Crystal; Symmetry; System; Method; Remark; Result
KAs4O6Br; P6/mmm; substitutional Sn on the As site (SnAs), 1 in 12; DFT-r2SCAN; -; "unit-cell parameter a 5.318 Å; cell parameter along the c axis 9.119 Å; average nearest-neighbor distance at the 3-coordinate dopant site 2.038 Å; relative change in mean atomic volume 2.966 %"
RhIn6; P4/mmm; substitutional Zn on the In site (ZnIn) (site 1 of 3), 8.33% Zn; DFT-r2SCAN; doubtful: the k-mesh, or the interpolation on it, may be too coarse; "unit-cell parameter a 4.576 Å; cell parameter along the c axis 7.720 Å"